DFT results

Compound; Method; Remark; Result
H loss from cyclo[C(CHCH)CCCHCHCH]* to the surface, giving cyclo[C(CHC)CCCHCHCH]* + H*, on Mo(321); rev-vdW-DF2; -; "C-H distance in the transition state (breaking bond) 1.68 Å; magnitude of the transition state's imaginary frequency (rigid slab) 912 cm-1; net Bader charge on the adsorbate in the transition state -2.55 e; zero-point correction to the forward barrier -0.13 eV"
loss of one H atom from adsorbed HCOO to the Rh(111) surface, leaving CO2* and H*; rev-vdW-DF2; -; "C-H distance in the transition state (breaking bond) 1.42 Å; magnitude of the transition state's imaginary frequency (rigid slab) 518 cm-1; net Bader charge on the adsorbate in the transition state -0.63 e; zero-point correction to the forward barrier -0.17 eV"
the reaction CH2* → CH* + H* on Ni(111); rev-vdW-DF2; -; "C-H distance in the transition state (breaking bond) 1.67 Å; magnitude of the transition state's imaginary frequency (rigid slab) 733 cm-1; net Bader charge on the adsorbate in the transition state -0.40 e; zero-point correction to the forward barrier -0.08 eV"
the reaction CCHCH2CCCHCHC* + O* → CCHCHCCCH2CC* + OH* on Ir(211); rev-vdW-DF2; -; "C-H distance in the transition state (breaking bond) 1.46 Å; H-O distance in the transition state (forming bond) 1.25 Å; magnitude of the transition state's imaginary frequency (rigid slab) 1568 cm-1; net Bader charge on the adsorbate in the transition state -1.57 e; zero-point correction to the forward barrier -0.14 eV"
surface reaction CH3C(CH2)(CH3)NH2* + O* ⟶ CH3C(CH)(CH3)NH2* + OH* on the Ru(0001) slab; rev-vdW-DF2; -; "C-H distance in the transition state (breaking bond) 1.56 Å; H-O distance in the transition state (forming bond) 1.27 Å; magnitude of the transition state's imaginary frequency (rigid slab) 1517 cm-1; net Bader charge on the adsorbate in the transition state -0.88 e; zero-point correction to the forward barrier -0.14 eV"
decomposition of chemisorbed or physisorbed CH3CH(CH2)NC(CH2)N to surface-bound CH3C(CH2)NC(CH2)N and H on Ni/Si-terminated NiSi(111); rev-vdW-DF2; a much lower path may exist; "C-H distance in the transition state (breaking bond) 1.46 Å; magnitude of the transition state's imaginary frequency (rigid slab) 551 cm-1; net Bader charge on the adsorbate in the transition state -2.80 e; zero-point correction to the forward barrier -0.19 eV"
loss of one H atom from adsorbed CH2NH to the W(110) surface, leaving CHNH* and H*; rev-vdW-DF2; -; "C-H distance in the transition state (breaking bond) 1.63 Å; magnitude of the transition state's imaginary frequency (rigid slab) 845 cm-1; net Bader charge on the adsorbate in the transition state -1.08 e; zero-point correction to the forward barrier -0.11 eV"